Calculated properties

Q: What does GGA-PBEsol give for the band of the free O-H stretch of hydrogen-bonded OH2 bonded to Y (one mode per cell) at the reacting site before the step Y-O-H* + HfCl4 → Y-O-HfCl3* + HCl (earlier: YCp3 binds at O-H and loses Cp as CpH, then H2O replaces the grafted group's Cp with OH, releasing CpH (twice)) on (101)-oriented alpha-cristobalite SiO<sub>2</sub> with 4.9 Q3 Si-OH surface sites per nm² (in-plane cell area of 1.6 nm²) (remark: not checked against measurements; one OH had gained or lost an atom beforehand, which the equation doesn't show; rough, from few k-points)?
A: The IR intensity per cell summed over both in-plane directions is 7.1 km/mol.